Computed values

HSE run on an O vacancy near the interface of SiO2 on Si0.5Ge0.5(001) strained to Si, 0.9 Å into the Si0.5Ge0.5 from interface 1, total charge 0, reaction: Si-Si + HF → Si-F + H-Si (remark: one path at one site in one model; not checked against measurements) finished: ETS − EFS = 2.40 eV
r²SCAN+rVV10 run on clean Ge(001)-2×1, reaction SnCl2(g) → SnCl2* (addition to dangling bonds; the Sn atom bridges the two sites) at neighbouring atoms of two dimers in one row (bare Ge and bare Ge), 2.56 nm² cell (remark: this method missed its lab check on barriers; a barrierless path may exist; a lower path may exist; other bonds change too; the saddle may be that of another motion) finished: energy barrier of the reverse step = 0.51 eV
rev-vdW-DF2//r²SCAN+rVV10 run on hydroxylated hexagonal-phase La2O3 (0001) (OH coverage = 10.0 nm⁻²), reaction O-Hf(NMe2)3* + H2O → O-Hf(NMe2)2(OH)* + HNMe2 (co-reactant's ligand exchange; following O-H* + Hf(NMe2)4 → O-Hf(NMe2)3* + HNMe2; the grafted Hf is bonded to one O and two OH of the surface), 1.20 nm² cell (remark: r2SCAN+rVV10 missed its lab check on barriers; a higher saddle may lie on the way; the saddle covers only a later part of the step; the saddle covers only part of the step) finished: ΔE‡_rev (adsorbed products) = -0.01 eV
r²SCAN+rVV10 run on amorphous HfO2 with 6.7 OH/nm², reaction O-AlMe2* + H2O → O-AlMe(OH)* + CH4 (co-reactant's ligand exchange; following O-H* + AlMe3 → O-AlMe2* + CH4; the grafted Al is bonded to one O and one OH of the surface), 1.19 nm² cell (remark: this method missed its lab check on barriers; a higher saddle may lie on the way; one patch of a glass that a learned potential made; other bonds change too; the barrier may be largely the molecule's release from another site) finished: ΔE‡_rev (adsorbed products) = 1.22 eV
HSE06-D3(BJ)//r²SCAN+rVV10 with a CCSD(T) cluster correction run on Si(111):Br with one Br per top Si, etch step (*Si)3SiBr + Cl(g) → Si-Cl-Si, with the radical bridging the two atoms whose bond has parted (Cl• breaking the Si-Si back bond), 1.15 nm² cell (remark: this method missed its lab check on barriers; a higher saddle may lie on the way; a lower path may exist; any barrier to the etchant's arrival is left out; semilocal DFT tends to lower or remove radicals' barriers; the saddle covers only a later part of the step; the saddle covers only part of the step) finished: energy barrier of the back reaction from an intermediate = 0.23 eV
RPBE//r²SCAN+rVV10 run on clean wurtzite ZnO(10-10) surface, reaction Zr(NMe2)4 → Zr(NMe2)3* + NMe2* (dissociative adsorption), 1.34 nm² cell (remark: r2SCAN+rVV10 missed its lab check on barriers; a higher saddle may lie on the way; crowded by its periodic images; the saddle covers only a later part of the step; the saddle covers only part of the step) finished: energy barrier of the reverse step = 0.17 eV
rev-vdW-DF2//r²SCAN+rVV10 run on hydrogen-terminated Ge(001)-2×1 surface, reaction GeH4(g) + H* → GeH3* + H2(g) (exchange with a surface group; the molecule's Ge atom gives one of its own H atoms to the leaving group, and takes the surface's) at a surface Sn atom next to Ge, 2.56 nm² cell (remark: not checked against measurements; the path's product lies well above the lowest) finished: ΔE‡_rev (adsorbed products) = 1.43 eV
HSE06-D3(BJ)//r²SCAN+rVV10 run on β-Si3N4(0001) surface with 6.0 NH2 and 6.0 NH groups per nm², etch step (*N)2(*NH)SiF + HF(g) + NH3(g) → (*N)(*NH)SiF2 + *NH + NH3(g) (HF breaking the Si-N back bond (to *N), with NH3 as the proton's relay), 1.50 nm² cell (remark: r2SCAN+rVV10 missed its lab check on barriers; a higher saddle may lie on the way; the saddle covers only a later part of the step; the saddle covers only part of the step) finished: barrier for the reverse step, starting from the adsorbed products = 0.22 eV
RPBE//r²SCAN+rVV10 run on silanol-terminated alpha-cristobalite SiO2 (101) surface, 4.9 OH nm⁻², all single silanols, etch step (*O)2(*S)SiF + HF(g) + NH3(g) → (*O)(*S)SiF2 + *OH + NH3(g) (HF breaking the Si-O back bond, with NH3 as the proton's relay; S in place of one of the site's O neighbours), 1.63 nm² cell (remark: r2SCAN+rVV10 missed its lab check on barriers; a higher saddle may lie on the way; the product is barely a minimum; the saddle covers only a later part of the step; the saddle covers only part of the step) finished: barrier for the reverse step, starting from the adsorbed products = 0.06 eV
HSE06-D3(BJ)//r²SCAN+rVV10 run on (0001) facet of LaF3, ligand transfer F* + B(OCH3)3 → OCH3* + BF(OCH3)2, which hands OCH3 to a top La atom (originally bonded to 9 F), 1.33 nm² cell (remark: r2SCAN+rVV10 missed its lab check on barriers; a higher saddle may lie on the way; a lower path may exist; the saddle covers only a later part of the step; the saddle covers only part of the step) finished: barrier for the reverse step, starting from the adsorbed products = 0.87 eV
rev-vdW-DF2//r²SCAN+rVV10 run on unpassivated ZrN(100) surface, etch step *NH2 + *NH → *N + NH3(g) (NH3 forming from NH2 and a neighbouring NH; once the site has reacted with 3 HF), 1.36 nm² cell (remark: not checked against measurements; a higher saddle may lie on the way; its electronic state is in doubt; the initial surface may have a lower form; the saddle covers only a later part of the step; the saddle covers only part of the step) finished: barrier for the reverse step, starting from the adsorbed products = 1.26 eV
r²SCAN+rVV10 run on bare amorphous Al2O3, ligand transfer O* + COCl2 → O-COCl* + Cl*, which hands Cl to a top Al atom (originally bonded to 3 O), 1.11 nm² cell (remark: not checked against measurements; a higher saddle may lie on the way; one patch of a glass that a learned potential made; the ligand ends on another atom; the saddle covers only a later part of the step; the saddle covers only part of the step) finished: Eb,rev = 1.19 eV
LC-ωPBE run on Si3≡C• adatom over a second-layer C near the polar-face SiO2/4H-SiC interface, 0.5 Å into the amorphous SiO2 from interface 1, the Si face, (0001), of 4H-SiC against SiO2, total charge 0, reaction: among the atoms of C• + H2O, a step that breaks Si-C and O-H and forms C-H (remark: one path at one site in one model; a more direct path may be much lower; not checked against measurements) finished: ETS − EFS = 3.49 eV
RPBE//r²SCAN+rVV10 run on otherwise passivated Si(110):H surface, reaction AsH2* + H* → AsH* + H2(g) (elimination from an adsorbed fragment; the group's H leaves with the other site's H) at two bonded surface atoms (Ge-AsH2 and Ge-H), 1.25 nm² cell (remark: not checked against measurements; the path's product lies well above the lowest) finished: ΔE‡_rev (adsorbed products → TS) = 0.06 eV
RPBE//r²SCAN+rVV10 run on F/H-terminated AlN(10-10) (one F per surface Al, one H per surface N), etch step *AlF + *N + HF(g) + HF(g) → *AlF-F + *N-H + HF(g) (HF splitting its H-F bond over AlF and N, with a second HF as the proton's relay), 0.93 nm² cell (remark: not checked against measurements; a higher saddle may lie on the way; the relay never takes the proton; the saddle covers only a later part of the step; the saddle covers only part of the step) finished: ΔE‡_rev (adsorbed products → TS) = 1.08 eV
r²SCAN run on O vacancy near the interface of orthorhombic HfO2(100) on amorphous SiO2, 5.0 Å into the amorphous SiO2 from interface 1, total charge 0, reaction: Si-Si + a free H atom → Si• + H-Si, or a bridge of H (remark: one path at one site in one model; an end point may not be fully relaxed; may include a change elsewhere in the stack; not checked against measurements) finished: ETS − EFS = 1.44 eV
HISS run on As dangling-bond centre with one As, one Ga and one In neighbour near the interface of Al2O3 and As-terminated In0.5Ga0.5As(001), 1.4 Å into the In0.5Ga0.5As from interface 2, the lower As-terminated (001) face of In0.5Ga0.5As against Al2O3, total charge 0, reaction: among the atoms of As-H + HF, a step that breaks As-H, As-H and Al-F and forms As-F and H-H (remark: one path at one site in one model; a more direct path may be much lower; an end point may not be fully relaxed; more than one step, with one saddle converged; the path dips below its end; not checked against measurements) finished: ETS − EFS = 0.21 eV
RPBE//r²SCAN+rVV10 run on InAs(110) (clean surface), etch step *AsH + HF(g) → F (on 1 In) + *AsH-H (HF splitting its H-F bond; once the site has reacted with 1 HF), 1.57 nm² cell (remark: not checked against measurements; a higher saddle may lie on the way; the product is barely a minimum; the saddle covers only a later part of the step; the saddle covers only part of the step) finished: Ea (reverse) = 0.06 eV
rev-vdW-DF2//r²SCAN+rVV10 run on bare Si(001)-2×1 surface with one P atom buried just below the reaction site, reaction BH3(g) → BH2* + H* (dissociative adsorption) at the two atoms of one dimer (bare Si and bare Si), 2.36 nm² cell (remark: r2SCAN+rVV10 missed its lab check on barriers; a higher saddle may lie on the way; the saddle covers only a later part of the step; the saddle covers only part of the step) finished: energy barrier of the reverse step = 0.08 eV
r²SCAN+rVV10 run on β-PbF2 (111) facet, ligand transfer F* + SiHCl(CH3)2 → Cl* + SiHF(CH3)2, which hands Cl to a top Pb atom (originally bonded to 7 F), 1.35 nm² cell (remark: this method missed its lab check on barriers; may include a rearrangement of the surface) finished: barrier for the reverse step, starting from the adsorbed products = 1.17 eV
RPBE//r²SCAN+rVV10 run on (100) facet of HfF4, ligand transfer F* + AlCl(CH3)2 → CH3* + AlFCl(CH3), which hands CH3 to a top Hf atom (originally bonded to 6 F; already with 2 CH3 in place of as many F), 1.52 nm² cell (remark: r2SCAN+rVV10 missed its lab check on barriers; a lower path may exist; other bonds change too; the barrier may be largely the molecule's release from another site) finished: barrier for the reverse step, starting from the adsorbed products = 1.13 eV
HSE run on silicon dangling bond back-bonded to three silicon atoms near the interface of SiO2 with Si(001) (model #3), 0.8 Å into the Si from interface 2, total charge 0, reaction: Si• + HF → Si-F + H (remark: one path at one site in one model; the released atom ends up bonded, not free; the products have a lower arrangement; not checked against measurements) finished: ETS − EFS = 1.35 eV, reaction energy, ΔE = -0.25 eV
rev-vdW-DF2//r²SCAN+rVV10 run on (110) surface of tantalum carrying 4.9 Cl per nm² on the terrace, etch step *TaO + *Cl → TaOCl(g) (the Ta is an adatom, and takes Cl from the terrace), 1.23 nm² cell (remark: not checked against measurements; a higher saddle may lie on the way; other bonds change too) finished: barrier for the reverse step, starting from the adsorbed products = 0.39 eV
ωB97M-V//r²SCAN+rVV10 run on otherwise clean GaN(10-10) surface, reaction NH3(g) + CH3* → NH2* + CH4(g) (exchange with a surface group; the molecule's H atom bonds to the surface group's C atom, and the rest of the molecule stays on the surface) at a surface Ga atom, a neighbouring N bears H, 1.32 nm² cell (remark: not checked against measurements; a higher saddle may lie on the way; the barrier may be largely the molecule's release from another site; the saddle covers only a later part of the step; the saddle covers only part of the step) finished: ΔE‡_rev (adsorbed products) = 0.76 eV